First-principles data

## PdRh$_2$Ti (P4/mmm), neutral titanium-on-palladium antisite, pure-element reservoirs, 32-atom supercell
DFT (r2SCAN) results
formation energy: -0.85 eV

## CuCd6InO8 (P-42m), neutral O vacancy (next to 3 Cd and 1 Cu), 32-atom cell, from the pure elements
DFT (PBEsol) results
formation energy: 2.14 eV

## AlAgAu$_4$Mg$_2$ (R$\bar{3}$m), neutral magnesium-on-aluminum antisite, pure-element reservoirs, 32-atom supercell
optB88-vdW results
remark: doubtful: it includes the strain energy of another functional's geometry
formation energy: -0.25 eV

## In$_3$N$_2$P (P1), neutral phosphorus interstitial, pure-element reservoirs, 24-atom supercell
MACE-MPA-0+D3(BJ) (machine-learned potential) results
formation energy: 1.57 eV

## GaInSSe (Pmn2$_1$), neutral missing sulfur atom, pure-element reservoirs, 32-atom supercell
hybrid DFT (HSE06) results
remark: doubtful: it includes the strain energy of another functional's geometry
formation energy: 2.40 eV

## Hg$_3$Cd$_5$Te$_8$ (P$\bar{4}$), neutral missing cadmium atom (site 1 of 4), pure-element reservoirs, 32-atom supercell
r2SCAN+rVV10 results
formation energy: 2.43 eV

## NaAgIn2Te4 (I-4), neutral Ag-on-In antisite (site 2 of 2), 32-atom cell, from the pure elements
SevenNet-l3i5 (machine-learned potential) results
formation energy: 1.08 eV

## RuTiBa$_2$O$_6$ (I4/mmm), neutral titanium-on-barium antisite, pure-element reservoirs, 30-atom supercell
MACE-MPA-0 (machine-learned potential) results
formation energy: 1.25 eV

## TiSi$_3$TaC$_5$ (P3m1), neutral missing carbon atom (site 1 of 5), pure-element reservoirs, 40-atom supercell
SOGGA11 results
formation energy: 1.14 eV

## Ti2Ni2Cu2InAl (P-4m2), neutral Cu-on-Ti antisite (14-fold site), 32-atom cell, from the pure elements
r2SCAN+rVV10 results
formation energy: 1.45 eV

## CuCo$_4$Nb (F$\bar{4}$3m), neutral cobalt-on-niobium antisite, pure-element reservoirs, 24-atom supercell
DFT (r2SCAN) results
formation energy: 1.33 eV

## CdNi$_4$Lu (F$\bar{4}$3m), neutral nickel-on-cadmium antisite, pure-element reservoirs, 24-atom supercell
DFT (PBEsol) results
formation energy: 0.88 eV

## SnHgCu$_2$S$_2$Se$_2$ (C2), neutral tin-on-mercury antisite, pure-element reservoirs, 32-atom supercell
DFT (PBEsol) results
formation energy: 0.42 eV

## RuGa2Al6 (P31m), neutral Al-on-Ga antisite, 27-atom cell, from the pure elements
DFT (PBEsol) results
formation energy: 0.27 eV

## In$_5$S$_8$ (I$\bar{4}$m2), neutral missing sulfur atom (3-fold site), 26-site supercell, μ_S at the S-rich limit
DFT (PBEsol) results
formation energy: -0.92 eV

## PbCdK$_2$O$_4$ (P2/m), neutral missing potassium atom (site 1 of 2), pure-element reservoirs, 32-atom supercell
AM05 results
remark: doubtful: it includes the strain energy of another functional's geometry
formation energy: 2.93 eV

## Zn$_6$S$_3$Se$_2$Te (P3m1), neutral oxygen interstitial defect, pure-element reservoirs, 36-atom supercell
r2SCAN+D3(BJ) results
formation energy: -0.11 eV

## AuPd$_2$ (I4/mmm), neutral missing palladium atom, 27-site supercell, μ_Pd at the Pd-rich limit
DFT (r2SCAN) results
formation energy: 1.20 eV

## Bi$_5$PtSr$_8$ (I$\bar{4}$), neutral bismuth-on-strontium antisite (3-fold site), pure-element reservoirs, 28-atom supercell
r2SCAN+D3(BJ) results
remark: doubtful: it includes the strain energy of another functional's geometry
formation energy: 1.84 eV

## NbTaLu$_2$O$_8$ (P2), neutral missing lutetium atom (site 2 of 2), pure-element reservoirs, 24-atom supercell
DFT (PBEsol) results
formation energy: 14.38 eV

## cubic perovskite NiSrO$_3$, neutral missing strontium atom, pure-element reservoirs, 40-atom supercell
DFT (r2SCAN) results
remark: doubtful: the cells may be in different spin or electronic states, so their differences needn't come from the stated change
formation energy: 10.04 eV

## BiZnMg, neutral missing zinc atom in a sheet, pure-element reservoirs, 24-atom supercell
DFT (PBEsol) results
formation energy: -0.22 eV

## Ga$_8$Te$_3$Se$_4$S (Pm), neutral missing tellurium atom (site 3 of 3), pure-element reservoirs, 32-atom supercell
PET-OMAD-S+D3(BJ) (machine-learned potential) results
formation energy: 2.32 eV

## GeSb$_2$S$_4$ (R3m), neutral hydrogen interstitial defect, pure-element reservoirs, 28-atom supercell
rev-vdW-DF2 results
formation energy: 0.54 eV